Computed values

compound & symmetry & system & functional & result \\
\hline
Al$_8$Fe$_6$IrPd & I4/mmm & - & vdW-DF-C09 & average DOS within approximately ±0.4 eV of the Fermi level 0.853 states/eV per atom; electron spin polarization in an energy window around E$_F$ -48.47 %; maximum site-projected spin moment 0.813 μB \\
GeTi$_8$ & I4/mmm & ε = +2% along [110], all other strain components zero & GFN1-xTB (tight binding) & strain energy per atom 4.782 meV per atom; uniaxial stress (tension positive) 3.816 GPa \\
Co$_6$Nb$_4$Ta$_3$ & R-3m & biaxially strained by +1.5% in the (0001) plane & MACE-MPA-0 (machine-learned potential) & strain energy per atom 7.626 meV per atom; average in-plane normal stress (+ tensile, − compressive) 5.565 GPa \\
Br$_4$K$_2$Pb & C2/m & - & r2SCAN & directionally averaged hole effective mass (harmonic mean) 1.097 m0 \\
RuIrO4 & Cmmm & +3% uniaxial strain along [010], other dimensions held & PBEsol+DMFT & maximum dynamically screened moment of a d shell in the paramagnetic state 0.414 μB; instantaneous d-shell moment (maximum over sites) 1.530 μB; quasiparticle mass enhancement 1/Z 1.300 \\
ordered PdSe$_{0.5}$S$_{1.5}$ & P2$_1$ & biaxially strained by -1.6% in the (001) plane & M06-SX & calculated minimum vertical band gap 2.167 eV \\
Co$_2$Fe$_2$Mn$_3$ & Fmmm & +2.4% uniaxial strain parallel to [001] & r2SCAN & maximum first-shell bond length around cobalt 2.941 Å; average lateral strain -0.561 % \\
ordered Hf$_{0.25}$Zr$_{0.75}$Sb$_{0.5}$P$_{0.5}$ & P3m1 & biaxially strained by -1.5% in the (10-10) plane & r2SCAN & c-axis length 13.05 Å; theoretical density 7.572 g/cm^3; nearest-neighbor distance averaged over all atoms 2.665 Å; min. P–1NN distance 2.563 Å; maximum first-shell bond length around phosphorus 2.617 Å; out-of-plane strain normal to (10-10) 1.379 % \\